HSE predicts that a neutral Si-on-Zn antisite in Al2 La1 Si1 Zn1 [I4mm, No. 107] (25-atom supercell, referenced to the pure elements) (remark: doubtful: it includes the strain energy of another functional's geometry) has a formation energy of 0.19 eV. GAM gives a neutral Pt vacancy (next to 4 Ni and 8 Pt) in Fe1 Ni1 Pt2 [P4mm, No. 99] (32-atom supercell, referenced to the pure elements) (remark: doubtful: it includes the strain energy of another functional's geometry) a formation energy of 1.46 eV. PBEsol+D3(BJ) predicts that a neutral Zn vacancy (site 4 of 4) in S1 Se1 Zn2 [Pmc2_1, No. 26] (32-atom supercell, referenced to the pure elements) (remark: doubtful: it includes the strain energy of another functional's geometry) has a formation energy of 3.66 eV. PET-OMat-S (machine-learned potential) predicts that a neutral Sr vacancy in La2 P1 Sr1 [Cm, No. 8] (36-atom supercell, referenced to the pure elements) has a formation energy of 0.68 eV. r²SCAN gives a neutral N vacancy (site 3 of 8) in In2GaAl5N8 [Cm] (32-atom cell, from the pure elements) a formation energy of 4.77 eV. MACE-MPA-0 (machine-learned potential) gives a neutral Co vacancy (site 2 of 3) in Co5 Ga3 [Cmmm, No. 65] (32-atom supercell, Co-rich conditions) a formation energy of 0.55 eV. revTPSS predicts that a neutral B vacancy (next to 1 As and 3 Sb) in B5PAs3Sb [R3m] (40-atom cell, from the pure elements) (remark: doubtful: it includes the strain energy of another functional's geometry) has a formation energy of -0.10 eV. r²SCAN+rVV10+SOC predicts that a neutral P interstitial in P1 Rh3 Y1 [I4mm, No. 107] (25-atom supercell, referenced to the pure elements) (remark: doubtful: it includes the strain energy of another functional's geometry) has a formation energy of 0.23 eV. PET-OMat-S (machine-learned potential) predicts that a neutral Y-on-Mg antisite in Ca1 Mg1 Y2 [P4mm, No. 99] (32-atom supercell, referenced to the pure elements) has a formation energy of 0.72 eV. GGA-PBEsol gives a neutral Nb vacancy (site 3 of 3) in Al1 C4 Hf1 Nb6 [P-6m2, No. 187] (48-atom supercell, referenced to the pure elements) a formation energy of 5.72 eV. r²SCAN gives a neutral N vacancy in Ge1 N1 Ti2 [R-3m, No. 166] (28-atom supercell, referenced to the pure elements) a formation energy of 4.23 eV. HSE predicts that a neutral B vacancy in B1 Ir6 Ti2 [Fm-3m, No. 225] (36-atom supercell, referenced to the pure elements) (remark: doubtful: it includes the strain energy of another functional's geometry) has a formation energy of 0.57 eV. BEEF-vdW predicts that a neutral Te-on-Pt antisite (site 4 of 4) in Pt2 Se3 Te1 [P3m1, No. 156] (36-atom supercell, referenced to the pure elements) (remark: doubtful: it includes the strain energy of another functional's geometry) has a formation energy of 1.76 eV. PET-OMat-S (machine-learned potential) gives a neutral Se-on-As antisite in As1 P1 Se2 Y4 [P2/m, No. 10] (32-atom supercell, referenced to the pure elements) a formation energy of -0.30 eV. r²SCAN+rVV10 gives a neutral O vacancy (next to 1 As and 1 Fe) in As2 Cu1 Fe2 H2 O10 [P-1, No. 2] (34-atom supercell, referenced to the pure elements) (remark: not the ground state; doubtful: it includes the strain energy of another functional's geometry) a formation energy of 2.62 eV. HSE predicts that a neutral Y vacancy (14-fold site) in Co4 Ga1 Y4 [C2/m, No. 12] (27-atom supercell, referenced to the pure elements) (remark: doubtful: it includes the strain energy of another functional's geometry) has a formation energy of -3.48 eV.